compound, space group, case, functional, remark, result
bilayer model 2 of a-SiO2 on top of a-InGaZnO4, -, Si atom (bonded to 4 O at 1.60 to 1.65 Å; 0.5 Å into the amorphous SiO2 from the interface) in a stack, r2SCAN ΔSCF on HSE06 geometries, atoms' shifts narrowly missed their lab check; one small model of the interface; the frozen core made Si's shifts 12% too large in test molecules, Si 2p core-level shift with respect to the mean binding energy in the a-SiO2 interior -0.64 eV
Ru, P63/mmc, "interstitial S at the basal ⟨a⟩ edge dislocation, Burgers vector 1/3⟨11-20⟩, line along ⟨1-100⟩, glide plane (0001), one defect per 9.3 Å of line", PBEsol, -, nearest-neighbor distance of S at the dislocation core 2.2 Å; q_Löwdin(S) at the dislocation core 0.16 e; lowest-energy site to core center distance 2.3 Å; Voronoi excess volume of its most favourable core site before segregation 7.3 %
MoO2Cl2 on aminated m-HfO2(001) (3.8 bridging NH2 and 3.8 bridging OH per nm²), -, "adsorbed as the whole molecule, 0.95 per square nanometre", RPBE-D3//r2SCAN+rVV10, "not checked against measurements; the surface is metastable, as it has a lower form", adsorbate binding energy Eb (more negative = stronger binding) -1.47 eV
the reaction Rh(cod)* → Rh* + cod* on Rh(111), -, "cod: 1,5-cyclooctadiene", harmonic transition-state theory on optB88-vdW//rev-vdW-DF2, the same calculation in rev-vdW-DF2 missed its lab check on barriers; a much lower path may exist; DFT didn't follow the whole path, base-10 logarithm of the forward reaction rate constant in s⁻¹ at 200 °C -3.0; base-10 logarithm of the forward reaction rate constant in s⁻¹ at 300 °C -0.3; base-10 logarithm of the forward reaction rate constant in s⁻¹ at 400 °C 1.5; base-10 logarithm of the per-site reverse rate constant in s⁻¹ at 300 °C and unit coverages 8.7